crystal	symmetry	case	theory	remark	result
ZnIn2Te2Se2	Fmm2	-	r²SCAN	doubtful	conduction-band effective mass 0.20 m0
Co8GeSi7	R3	Ru substituting for Co (site 3 of 4), 12.5% Ru	mBJ	-	calculated E_LUMO − E_HOMO 0.000 eV
ordered Ta0.5Nb0.5N	P-6m2	Hf_Ta, 1 in every 9 substituted	GGA-PBEsol	-	energy of substitution -1.03 eV
ordered Ge0.5Si2.5N4	Pm	In_Si (site 4 of 5), 1 in every 10 substituted	PBE+D3	doubtful: it includes the strain energy of another functional's geometry	energy of substitution 5.99 eV